First-principles data

1. CaSnP2 [I-42d]: the relaxation of a second structure type (r²SCAN+rVV10) DFT bandgap difference (α-NaFeO₂ type minus original structure) -1.51 eV, relative volume change on going to the α-NaFeO₂-type phase -16.0 %